First-principles data

| Formula | Symmetry | Case | Functional | Result |
|---|---|---|---|---|
| Hf2V3Rh | R-3m, rhombohedral | - | MS0 | electronic DOS in a window of about ±0.4 eV centered on the Fermi energy 0.835 states/eV per atom |
| Ta4Pt | I4/m, tetragonal | Pd replacing Pt (Pd_Pt), 1-in-5 replacement | r²SCAN+rVV10 | electronic DOS in a window of about ±0.4 eV centered on the Fermi energy 0.721 states/eV per atom |
| Mg5LaY2 | I4/mmm | neutral B interstitial, 40-atom cell | hybrid DFT (HSE06) | electronic DOS in a window of about ±0.4 eV centered on the Fermi energy 0.526 states/eV per atom |
| Sc2Pt4AlGe | Amm2, orthorhombic | Ni replacing Pt (Ni_Pt) (next to 1 Al, 2 Ge, 4 Pt and 4 Sc), 1-in-12 replacement | DFT (r2SCAN) | electronic DOS in a window of about ±0.4 eV centered on the Fermi energy 0.310 states/eV per atom |
| ScAg5 | P4/mmm, tetragonal | Zn replacing Ag (Zn_Ag) (next to 9 Ag and 1 Sc), 1-in-20 replacement | HSE12s | electronic DOS in a window of about ±0.4 eV centered on the Fermi energy 0.347 states/eV per atom |
| L12 VIr3 | - | Nb replacing vanadium (Nb_V), 1-in-8 replacement | DFT-PBEsol | electronic DOS in a window of about ±0.4 eV centered on the Fermi energy 0.620 states/eV per atom |
| Pt4Cu2Al9 | P-1, triclinic | neutral Cu-on-Pt antisite (Cu_Pt) (next to 8 Al, 1 Cu and 2 Pt), supercell of 30 atoms | DFT-PBEsol | electronic DOS in a window of about ±0.4 eV centered on the Fermi energy 0.217 states/eV per atom |
| Ba2Pd4AuSn3 | P-4m2, tetragonal | - | DFT (LDA) | electronic DOS in a window of about ±0.4 eV centered on the Fermi energy 0.541 states/eV per atom |
| MnAu2Ga | Fm-3m, cubic | neutral vacant Ga site (Va_Ga), supercell of 32 atoms | r²SCAN+rVV10 | electronic DOS in a window of about ±0.4 eV centered on the Fermi energy 0.348 states/eV per atom; spin polarization near EF -15.92 %; net spin magnetisation per cell 34.29 Bohr magnetons; maximum atom-resolved spin moment 4.333 Bohr magnetons |
| NbMo3S4Se4 | Pmm2 | neutral Se-on-Mo antisite (site 1 of 3), 24-atom cell | DFT (r2SCAN) | electronic DOS in a window of about ±0.4 eV centered on the Fermi energy 0.442 states/eV per atom |
| Sc5Pt4Zn | P4/mmm, tetragonal | Pd replacing Pt (Pd_Pt) (next to 5 Pt, 8 Sc and 1 Zn), 1-in-16 replacement | DFT-PBEsol | electronic DOS in a window of about ±0.4 eV centered on the Fermi energy 0.641 states/eV per atom |
| Ta2CoAl3 | P63/mmc | - | hybrid DFT (HSE06) | electronic DOS in a window of about ±0.4 eV centered on the Fermi energy 0.481 states/eV per atom |
| Rh4ZnGe2 | P4/mmm | Cd substituting for Zn, 1 in 4 | DFT-PBEsol | electronic DOS in a window of about ±0.4 eV centered on the Fermi energy 0.370 states/eV per atom |
| Zr5N2 | P-1 | neutral Zr vacancy (site 1 of 3), 28-atom cell | DFT (r2SCAN) | electronic DOS in a window of about ±0.4 eV centered on the Fermi energy 0.723 states/eV per atom |
| Mg2LaAg | F-43m, cubic | - | r²SCAN+SOC | electronic DOS in a window of about ±0.4 eV centered on the Fermi energy 0.581 states/eV per atom |
| Pd3Se2 | R3 | S substituting for Se, 1 in 14 | optB88-vdW | electronic DOS in a window of about ±0.4 eV centered on the Fermi energy 0.400 states/eV per atom |